Calculated properties

InGe₂Se (No. 164)
functional: HSE06+D3
ΔHf: -0.3 eV per atom